## bixbyite In2O3 in Ia-3, Co on In's site, S6-symmetric In site, neutral, 1e20 defects/cm³, 300 K, relaxation-time approximation
HSE06 (partly with r2SCAN force constants) + T-matrix and Boltzmann transport results
remark: the same calculation in r2SCAN missed its lab check
frequency below which phonons contribute 50% of κL: 1.5 THz
phonon mean free path Λ corresponding to a normalized cumulative thermal conductivity of 50%: 120 nm

## C in Fd-3m, substitutional Na (Na_C), neutral, 3 unpaired electrons, 1e20 defects/cm³, 300 K, relaxation-time approximation
r2SCAN + T-matrix and Boltzmann transport results
remark: this method missed its lab check; leaves out scattering by the defect's spin or reorientation; rough, as a distortion around the defect is nearly unstable
frequency below which phonons contribute 50% of κL: 11 THz
phonon mean free path Λ corresponding to a normalized cumulative thermal conductivity of 50%: 230 nm

## zinc-blende GaAs in F-43m, Ni on Ga's site, charge -1, 2 unpaired electrons, no free-carrier scattering, 1e20 defects/cm³, 300 K, relaxation-time approximation
PBEsol (partly with r2SCAN force constants) + T-matrix and Boltzmann transport results
remark: the same calculation in r2SCAN missed its lab check on dopants that give free carriers; the defect's scattering is probably a little low; leaves out scattering by the defect's spin or reorientation; from a small supercell, whose images affect the defect strongly; sensitive to a small gap between the defect's levels
frequency below which phonons contribute 50% of κL: 2.1 THz
phonon mean free path Λ corresponding to a normalized cumulative thermal conductivity of 50%: 77 nm

## ZnInGaO4 in R3m, Si dopant on an In site (Si_In), ordered model, charge +1, no free-carrier scattering, 1e20 defects/cm³, 300 K, relaxation-time approximation
HSE06 (partly with r2SCAN force constants) + T-matrix and Boltzmann transport results
remark: the same calculation in r2SCAN missed its lab check on dopants that give free carriers; the defect's scattering is probably a little low; the real, disordered material conducts heat much less well
frequency below which phonons contribute 50% of κL: 1.7 THz
phonon mean free path Λ corresponding to a normalized cumulative thermal conductivity of 50%: 210 nm